DFT results

We ran r²SCAN-D4//ωB97X-D3(BJ) on the gas-phase oxidative addition Ru(C2H5)Cp(CO) + HI → RuH(C2H5)CpI(CO) (remark: the same calculation in ωB97M-V missed its lab check on transition metals' reaction enthalpies; a species has a lower, rearranged form) and found that its ΔrH(298 K) is -91.4 kJ mol⁻¹. We ran r²SCAN ΔSCF on a Zn atom (neighbours O at 1.92, 1.97 and 2.04 Å; H at 1.74 Å; nearest metal Zn at 3.02 Å; 1.74 Å from the defect) at an O vacancy holding one H (charge -1; as H on metal; the missing O was bonded to 2 In and 2 Zn; nearest metals Zn at 1.8 Å, Zn at 1.9 Å, In at 2.1 Å, In at 2.5 Å and Zn at 3.6 Å) in amorphous 4:2:3 indium-gallium-zinc oxide (remark: not checked against measurements; a learned potential made the glass; it may ionize in a larger cell; metals trap two of the electrons, and in HSE06 such forms are almost never as stable as charge +1; without the cell's charged background, about 0.2 eV higher per unit of positive charge) and found that its core-electron binding energy shift ΔCEBE of Zn 2p from the Zn mean in the defect-free film is 0.17 eV. We ran r²SCAN-D4/SMD//B3LYP-D4 on the aqueous cleavage of the Si-O bond of Si(OPO(OH)2)(OSiH3)2-OSiH3 (a cluster model of SiO2) by water (helped by H3PO4) (with 3 extra explicit water molecules and 1 M etchant, via an associative route) (remark: this method missed its lab check) and found that its Gibbs free energy of the reactant complex relative to the separated reactants at 25 °C is -16.9 kJ mol⁻¹, its free energy of the Si–O bond-forming transition state TS1 relative to the isolated reactants at 25 °C is 32.6 kJ mol⁻¹, its free energy of intermediate 1 (adduct) at 25 °C with respect to the separated reactants is 30.8 kJ mol⁻¹, its G(TS2, 2 H transfers) − G(separated reactants) at 25 °C is 25.1 kJ mol⁻¹, its Gibbs energy ΔG of the 2nd intermediate (addition complex) relative to the infinitely separated reactants at 25 °C is 21.7 kJ mol⁻¹ and its Gibbs energy ΔG at 25 °C of the third intermediate (an adduct) referenced to infinitely separated reactants is 31.4 kJ mol⁻¹. We ran DFT (r2SCAN) on Re on Rh's site at the intrinsic stacking fault on (111) in Rh (space group Fm-3m) (remark: not checked against measurements) and found that its segregation energy at the site closest to the fault plane (negative = bound) is -0.133 eV. When a gain peak (mostly the Si-H stretch of SiH bonded to two Ge) in the infrared difference spectrum (after less before, reacting groups only, field normal to the surface, 20 cm-1 line width) of the step Cl* + H* → HCl(g) (with both atoms from the first of two neighbouring top atoms that aren't dimerised (SiH-Cl and SiH-H); each site atom also has an outer H) on otherwise H-covered Ge(001)-2×1, with its top layer of Si (cell area 2.6 nm²) is calculated with r²SCAN+rVV10 (remark: the product may have lower forms), the band position (harmonic approximation) is 2166 cm^-1. When the aqueous cleavage of the Ge-Si bond of GeH3-SiH3 (a cluster model of SiGe) by F⁻ (3 further explicit waters, etchant at 1 mol/L, direct path with no adduct) is calculated with r²SCAN-D4/SMD//B3LYP-D4 (remark: this method missed its lab check; the change with temperature is unreliable; ωB97M-V's barriers for Ge and SiGe are far above those from measured etch rates), the log10(k_Eyring/s⁻¹) per bond at 80 °C with 1 mol/L etchant is -12.7. We ran PBE0-D3(BJ)//ωB97X-D3(BJ) on the gas-phase ion-pair formation e⁻ + Fe(C4H6)(CO)3 → Fe(CO)3⁻ + 1,3-C4H6⁺ + e⁻ (ligand: butadiene) (remark: not checked against measurements; the double hybrid and the other functionals disagree; a ground state's spin is unsure) and found that its thermodynamic energy threshold E_thr at 0 K is 9.39 eV. We ran RPBE//rev-vdW-DF2 on the decomposition of surface-bound Al(CH3)3I to surface-bound Al(CH3)3 and iodine adatom on Mo(110) (remark: this method puts whole depositions too far uphill; an adsorbate has partly split; a pose with a barely broken bond is lower) and found that its reaction energy for separately adsorbed reactants and products is -0.99 eV.